Simulation summary

We ran HSE06 on wurtzite-stannite copper cadmium germanium sulfide (Pmn21) (-1% biaxial strain in the (010) plane) and found that its computed band gap is 1.8 eV. In the lab, unstrained Cu2CdGeS4 (orthorhombic, Pmn21) shows a band gap of 2.05 eV.

We ran optB88-vdW on Rb2SnPo2 (Ibam) and found that its computed band gap is 1.0 eV.

When spinel titanium disulphide (+3.38% shear strain between [001] and [110]) is calculated with HSE12s, the computed band gap is 0.2 eV. Measurements on unstrained TiS2 (1T, P-3m1) find a band gap of 0.17 eV.

When Al5H9 (I4mm) is calculated with DD-RSH-CAM, the computed band gap is 3.8 eV.

When HgCdZnSe3 (Imm2) is calculated with M06-SX, the computed band gap is 1.2 eV.

We ran HISS+SOC on C10H10AuN2S8 (P-1) and found that its computed band gap is 0.4 eV.

When Nb2MoRu (Fm-3m) is calculated with HSE06, the computed band gap is 0.0 eV.

We ran evGW0@r2SCAN on CsInCdCl6 (P312) and found that its computed band gap is 6.7 eV.